Relaxed structures from a DFT study of W(CO)6 adsorbed on θ-TaN(0001), with a full layer of NH in the places of the next N

They can include metastable forms and reference structures, such as a clean host or a free molecule. Learned potentials proposed many of the starting structures, and made any amorphous part.

A slab (C6H12N48O6Ta48W), relaxed in r2SCAN+rVV10 with the first 36 atoms held:
121
Lattice="10.1499 0 0 -5.0749 8.79 0 0 0 32" pbc="T T F"
Ta 0 0 5
Ta 5.075 0 5
Ta 2.537 1.465 5
Ta 7.612 1.465 5
Ta 0 2.93 5
Ta 5.075 2.93 5
Ta -2.537 4.395 5
Ta 2.537 4.395 5
Ta 0 5.86 5
Ta 5.075 5.86 5
Ta -2.537 7.325 5
Ta 2.537 7.325 5
N 3.383 0 6.44
N 8.458 0 6.44
N 0.846 1.465 6.44
N 5.921 1.465 6.44
N -1.692 2.93 6.44
N 3.383 2.93 6.44
N 0.846 4.395 6.44
N 5.921 4.395 6.44
N -1.692 5.86 6.44
N 3.383 5.86 6.44
N -4.229 7.325 6.44
N 0.846 7.325 6.44
Ta 0 0 7.88
Ta 5.075 0 7.88
Ta 2.537 1.465 7.88
Ta 7.612 1.465 7.88
Ta 0 2.93 7.88
Ta 5.075 2.93 7.88
Ta -2.537 4.395 7.88
Ta 2.537 4.395 7.88
Ta 0 5.86 7.88
Ta 5.075 5.86 7.88
Ta -2.537 7.325 7.88
Ta 2.537 7.325 7.88
N 3.383 -0.001 9.313
N 8.458 -0.001 9.313
N 0.846 1.464 9.313
N 5.92 1.464 9.313
N -1.692 2.929 9.313
N 3.383 2.929 9.313
N 0.845 4.395 9.313
N 5.92 4.394 9.313
N -1.692 5.86 9.313
N 3.383 5.86 9.313
N -4.229 7.324 9.313
N 0.845 7.325 9.313
Ta 2.537 1.463 10.771
Ta 7.612 1.463 10.77
Ta -0.001 2.929 10.77
Ta 5.074 2.928 10.77
Ta 2.536 4.394 10.77
Ta 7.611 4.394 10.77
Ta -0.001 5.859 10.77
Ta 5.074 5.858 10.77
Ta -2.538 7.324 10.771
Ta 2.537 7.324 10.77
Ta -5.075 8.789 10.77
Ta -0.001 8.789 10.771
N 0.846 1.465 12.175
N 5.921 1.463 12.175
N 3.382 2.929 12.175
N 8.458 2.929 12.175
N 0.845 4.396 12.174
N 5.92 4.393 12.174
N -1.693 5.859 12.175
N 3.383 5.859 12.175
N 0.846 7.325 12.175
N 5.921 7.323 12.175
N -1.692 8.789 12.178
N 3.384 8.789 12.174
Ta 2.536 1.463 13.641
Ta 7.613 1.462 13.637
Ta -0.001 2.93 13.637
Ta 5.072 2.925 13.636
Ta 2.534 4.394 13.636
Ta 7.609 4.392 13.637
Ta -0.003 5.861 13.636
Ta 5.074 5.856 13.637
Ta -2.539 7.323 13.642
Ta 2.538 7.324 13.637
Ta -5.073 8.788 13.636
Ta -0.001 8.788 13.642
N 3.384 0 14.879
N 8.462 0.001 14.87
N 0.843 1.469 14.869
N 5.926 1.467 14.869
N -1.691 2.931 14.871
N 3.382 2.935 14.869
N 0.845 4.399 14.87
N 5.92 4.393 14.871
N -1.692 5.857 14.87
N 3.384 5.861 14.871
N 0.851 7.325 14.869
N 5.918 7.323 14.869
H 3.388 0.006 15.892
H 8.478 0.007 15.882
H 0.82 1.476 15.879
H 5.944 1.493 15.879
H -1.688 2.936 15.883
H 3.397 2.965 15.879
H 0.842 4.415 15.883
H 5.916 4.387 15.883
H -1.677 5.841 15.88
H 3.387 5.867 15.883
H 0.868 7.309 15.88
H 5.896 7.328 15.88
O 0.718 0.04 17.847
O 4.754 2.383 17.837
O -0.343 6.518 17.872
C 1.698 0.055 18.438
C 4.258 1.538 18.428
C -0.828 7.375 18.456
W 3.4 0.075 19.577
C 2.565 1.536 20.745
C 5.067 0.09 20.767
C -2.507 7.441 20.791
O 5.995 0.099 21.434
O 2.1 2.349 21.399
O -2.97 6.651 21.475

A slab (C6H12N48O6Ta48W), relaxed in r2SCAN+rVV10 with the first 36 atoms held:
121
Lattice="10.1499 0 0 -5.0749 8.79 0 0 0 32" pbc="T T F"
Ta 0 0 5
Ta 5.075 0 5
Ta 2.537 1.465 5
Ta 7.612 1.465 5
Ta 0 2.93 5
Ta 5.075 2.93 5
Ta -2.537 4.395 5
Ta 2.537 4.395 5
Ta 0 5.86 5
Ta 5.075 5.86 5
Ta -2.537 7.325 5
Ta 2.537 7.325 5
N 3.383 0 6.44
N 8.458 0 6.44
N 0.846 1.465 6.44
N 5.921 1.465 6.44
N -1.692 2.93 6.44
N 3.383 2.93 6.44
N 0.846 4.395 6.44
N 5.921 4.395 6.44
N -1.692 5.86 6.44
N 3.383 5.86 6.44
N -4.229 7.325 6.44
N 0.846 7.325 6.44
Ta 0 0 7.88
Ta 5.075 0 7.88
Ta 2.537 1.465 7.88
Ta 7.612 1.465 7.88
Ta 0 2.93 7.88
Ta 5.075 2.93 7.88
Ta -2.537 4.395 7.88
Ta 2.537 4.395 7.88
Ta 0 5.86 7.88
Ta 5.075 5.86 7.88
Ta -2.537 7.325 7.88
Ta 2.537 7.325 7.88
N 3.383 -0.001 9.313
N 8.458 -0.001 9.313
N 0.845 1.465 9.313
N 5.92 1.464 9.313
N -1.692 2.929 9.313
N 3.383 2.929 9.313
N 0.845 4.394 9.313
N 5.921 4.394 9.313
N -1.692 5.859 9.313
N 3.383 5.859 9.313
N -4.229 7.324 9.313
N 0.845 7.324 9.313
Ta 2.537 1.464 10.77
Ta 7.612 1.464 10.77
Ta -0.001 2.929 10.771
Ta 5.074 2.929 10.77
Ta 2.537 4.393 10.77
Ta 7.612 4.394 10.77
Ta -0.001 5.858 10.771
Ta 5.074 5.859 10.77
Ta -2.538 7.324 10.77
Ta 2.536 7.323 10.77
Ta -0.001 8.789 10.77
Ta 5.074 8.789 10.77
N 0.845 1.464 12.175
N 5.92 1.464 12.175
N 3.383 2.929 12.175
N 8.457 2.929 12.176
N 0.845 4.394 12.176
N 5.92 4.394 12.175
N -1.692 5.859 12.176
N 3.383 5.859 12.175
N 0.845 7.324 12.175
N 5.92 7.324 12.175
N -1.693 8.789 12.175
N 3.383 8.789 12.175
Ta 2.537 1.464 13.637
Ta 7.612 1.463 13.639
Ta -0.001 2.928 13.639
Ta 5.075 2.927 13.637
Ta 2.537 4.394 13.639
Ta 7.611 4.394 13.639
Ta 0 5.858 13.639
Ta 5.075 5.858 13.636
Ta -2.539 7.323 13.639
Ta 2.536 7.322 13.636
Ta -0.002 8.788 13.637
Ta 5.074 8.789 13.637
N 3.384 0.001 14.872
N 8.459 0 14.871
N 0.849 1.464 14.867
N 5.921 1.466 14.872
N -1.693 2.931 14.873
N 3.384 2.931 14.872
N 0.847 4.394 14.873
N 5.919 4.395 14.868
N -1.69 5.862 14.873
N 3.385 5.862 14.871
N -4.229 7.326 14.871
N 0.847 7.329 14.867
H 3.385 0.009 15.884
H 8.471 0.003 15.883
H 0.846 1.451 15.878
H 5.924 1.469 15.884
H 3.39 2.937 15.884
H 8.449 2.933 15.884
H 0.86 4.392 15.884
H 5.909 4.415 15.878
H -1.685 5.88 15.884
H 3.385 5.876 15.883
H 0.87 7.338 15.878
H 5.917 7.325 15.883
O -0.386 1.739 17.884
O 6.778 5.335 17.884
O 1.238 6.122 17.879
C -0.547 2.715 18.46
C -2.445 4.989 18.46
C 0.474 5.495 18.456
W -0.839 4.401 19.589
C 8.042 3.328 20.785
C 0.728 3.84 20.782
C -1.133 6.039 20.782
O 7.34 2.73 21.46
O 1.599 3.533 21.456
O -1.299 6.946 21.456

A slab (C6H12N48O6Ta48W), relaxed in rev-vdW-DF2 with the first 36 atoms held:
121
Lattice="10.1844 0 0 -5.0922 8.8199 0 0 0 32.1088" pbc="T T F"
Ta 0 0 5.017
Ta 5.092 0 5.017
Ta 2.546 1.47 5.017
Ta 7.638 1.47 5.017
Ta 0 2.94 5.017
Ta 5.092 2.94 5.017
Ta -2.546 4.41 5.017
Ta 2.546 4.41 5.017
Ta 0 5.88 5.017
Ta 5.092 5.88 5.017
Ta -2.546 7.35 5.017
Ta 2.546 7.35 5.017
N 3.394 0 6.462
N 8.487 0 6.462
N 0.849 1.47 6.462
N 5.941 1.47 6.462
N -1.698 2.94 6.462
N 3.395 2.94 6.462
N 0.849 4.41 6.462
N 5.941 4.41 6.462
N -1.698 5.88 6.462
N 3.394 5.88 6.462
N -4.243 7.35 6.462
N 0.849 7.35 6.462
Ta 0 0 7.907
Ta 5.092 0 7.907
Ta 2.546 1.47 7.907
Ta 7.638 1.47 7.907
Ta 0 2.94 7.907
Ta 5.092 2.94 7.907
Ta -2.546 4.41 7.907
Ta 2.546 4.41 7.907
Ta 0 5.88 7.907
Ta 5.092 5.88 7.907
Ta -2.546 7.35 7.907
Ta 2.546 7.35 7.907
N 3.395 0 9.345
N 8.487 0 9.344
N 0.848 1.47 9.345
N 5.941 1.47 9.345
N -1.698 2.94 9.345
N 3.395 2.94 9.344
N 0.848 4.41 9.345
N 5.941 4.41 9.345
N -1.697 5.88 9.345
N 3.395 5.88 9.345
N -4.243 7.35 9.345
N 0.848 7.35 9.345
Ta 2.545 1.469 10.806
Ta 7.638 1.469 10.806
Ta -0.001 2.939 10.806
Ta 5.092 2.939 10.806
Ta -2.546 4.409 10.807
Ta 2.546 4.409 10.806
Ta -0.001 5.879 10.807
Ta 5.092 5.879 10.806
Ta -2.546 7.349 10.807
Ta 2.546 7.349 10.806
Ta -5.093 8.819 10.806
Ta -0.001 8.819 10.806
N 3.395 0 12.216
N 8.487 0 12.214
N 0.848 1.471 12.215
N 5.941 1.469 12.215
N -1.698 2.94 12.216
N 3.395 2.94 12.214
N 0.849 4.41 12.216
N 5.941 4.41 12.216
N -1.697 5.88 12.217
N 3.396 5.88 12.215
N 0.849 7.35 12.216
N -4.243 7.35 12.216
Ta 0 0 13.681
Ta 2.545 1.47 13.68
Ta 7.637 1.468 13.681
Ta -0.001 2.94 13.682
Ta 5.091 2.938 13.681
Ta -2.546 4.409 13.685
Ta 2.546 4.409 13.681
Ta -0.001 5.879 13.684
Ta 5.093 5.879 13.683
Ta -2.546 7.349 13.684
Ta 2.546 7.348 13.681
Ta -0.001 8.818 13.682
N 3.396 0.004 14.92
N 8.488 0.001 14.921
N 0.85 1.471 14.921
N 5.942 1.472 14.921
N -1.697 2.938 14.92
N 3.395 2.941 14.921
N 0.852 4.41 14.92
N 5.939 4.41 14.92
N -1.697 5.881 14.928
N 3.395 5.881 14.921
N -4.245 7.353 14.92
N 0.852 7.353 14.92
H 3.388 0.026 15.94
H 8.49 0.006 15.943
H 0.858 1.467 15.943
H 5.95 1.485 15.943
H 3.398 2.946 15.942
H 8.48 2.926 15.94
H 0.875 4.414 15.94
H 5.933 4.397 15.941
H 3.388 5.886 15.943
H -4.251 7.375 15.941
H 0.875 7.357 15.94
H -1.693 5.886 15.951
O 7.164 3.568 17.982
O 1.03 5.87 17.972
O -2.998 8.216 17.981
C -2.521 4.415 18.585
C 0.047 5.875 18.577
C -2.505 7.364 18.584
W -1.654 5.885 19.727
C -0.821 4.43 20.917
C -3.321 5.897 20.93
C -0.802 7.331 20.914
O -0.355 3.616 21.585
O 5.932 5.904 21.608
O -0.325 8.14 21.581

A slab (C6H12N48O6Ta48W), relaxed in vdW-DF2 with the first 36 atoms held:
121
Lattice="10.427 0 0 -5.2135 9.03 0 0 0 32.8736" pbc="T T F"
Ta 0 0 5.136
Ta 5.214 0 5.136
Ta 2.606 1.505 5.136
Ta 7.82 1.505 5.136
Ta 0 3.01 5.136
Ta 5.214 3.01 5.136
Ta -2.606 4.515 5.136
Ta 2.606 4.515 5.136
Ta 0 6.02 5.136
Ta 5.213 6.02 5.136
Ta -2.606 7.525 5.136
Ta 2.606 7.525 5.136
N 3.475 0 6.616
N 8.689 0 6.616
N 0.869 1.505 6.616
N 6.083 1.505 6.616
N -1.738 3.01 6.616
N 3.475 3.01 6.616
N 0.869 4.515 6.616
N 6.083 4.515 6.616
N -1.738 6.02 6.616
N 3.475 6.02 6.616
N -4.345 7.525 6.616
N 0.869 7.525 6.616
Ta 0 0 8.095
Ta 5.214 0 8.095
Ta 2.606 1.505 8.095
Ta 7.82 1.505 8.095
Ta 0 3.01 8.095
Ta 5.214 3.01 8.095
Ta -2.606 4.515 8.095
Ta 2.606 4.515 8.095
Ta 0 6.02 8.095
Ta 5.213 6.02 8.095
Ta -2.606 7.525 8.095
Ta 2.606 7.525 8.095
N 3.475 -0.001 9.566
N 8.689 -0.001 9.566
N 0.868 1.505 9.566
N 6.082 1.504 9.566
N -1.738 3.01 9.566
N 3.475 3.01 9.566
N 0.869 4.515 9.566
N 6.082 4.514 9.566
N -1.738 6.019 9.566
N 3.475 6.019 9.566
N -4.345 7.525 9.566
N 0.869 7.524 9.566
Ta 2.606 1.504 11.064
Ta 7.819 1.504 11.065
Ta -0.001 3.009 11.065
Ta 5.213 3.009 11.065
Ta -2.607 4.514 11.066
Ta 2.606 4.514 11.065
Ta -0.001 6.019 11.066
Ta 5.213 6.019 11.065
Ta -2.607 7.524 11.066
Ta 2.606 7.524 11.064
Ta -0.001 9.029 11.065
Ta 5.213 9.029 11.065
N 3.475 -0.001 12.507
N 8.689 -0.001 12.505
N 0.868 1.505 12.506
N 6.082 1.504 12.506
N -1.738 3.009 12.507
N 3.475 3.009 12.505
N 0.869 4.514 12.507
N 6.082 4.514 12.507
N -1.738 6.019 12.508
N 3.476 6.019 12.506
N -4.345 7.524 12.507
N 0.869 7.524 12.507
Ta 10.426 -0.001 14.009
Ta 2.605 1.504 14.009
Ta 7.819 1.503 14.009
Ta -0.002 3.01 14.011
Ta 5.213 3.008 14.009
Ta 2.607 4.514 14.009
Ta 7.82 4.514 14.013
Ta -0.001 6.019 14.013
Ta 5.215 6.019 14.011
Ta -2.607 7.523 14.013
Ta 2.607 7.523 14.009
Ta -0.002 9.027 14.011
N 3.476 0.004 15.258
N 8.69 0.001 15.259
N 0.87 1.505 15.259
N 6.083 1.506 15.259
N 3.476 3.011 15.259
N 8.689 3.007 15.258
N 0.872 4.514 15.258
N 6.081 4.514 15.259
N -1.737 6.021 15.266
N 3.475 6.021 15.259
N -4.346 7.527 15.259
N 0.872 7.527 15.258
H 3.466 0.024 16.273
H 8.691 0.004 16.276
H 0.877 1.499 16.277
H 6.09 1.518 16.277
H 3.478 3.014 16.276
H 8.679 2.994 16.274
H 0.894 4.518 16.273
H 6.075 4.499 16.274
H -1.736 6.024 16.284
H 3.467 6.024 16.277
H -4.352 7.548 16.274
H 0.895 7.53 16.273
O 7.364 3.687 18.316
O 1.021 6.028 18.294
O -3.064 8.377 18.313
C -2.566 4.533 18.925
C 0.042 6.03 18.906
C -2.566 7.532 18.922
W -1.685 6.034 20.091
C -0.816 4.555 21.3
C -3.379 6.037 21.329
C -0.814 7.516 21.294
O -0.338 3.744 21.965
O 6.121 6.04 22.014
O -0.333 8.329 21.955
